Calculated properties

Q: What does HSE06 ΔSCF on r²SCAN+rVV10 geometries give for a surface O atom (bonded to H and In, and to Al of the adsorbate; donating an H bond to O; 2.0 Å below the adsorbate-free surface's top heavy atom) beside the adsorbed product of the step O-H* + O-AlMe2* → (O)2AlMe* + CH4 (earlier: AlMe3 monomer binds at O-H and loses Me as CH4) on amorphous InGaZnO4 with 6.9 OH groups/nm² (surface coverage 0.86 nm⁻²) (remark: its lab check passed, but had no case like this; one small patch, and a learned potential made the glass; the surface is metastable, as it has a lower form; the product may have lower forms)?
A: The O 1s XPS peak position on a binding-energy scale zeroed at the adsorbate-free surface's vacuum level and calibrated with one measured line is 536.18 eV and the O 1s core-level shift with respect to the substrate line is 1.64 eV.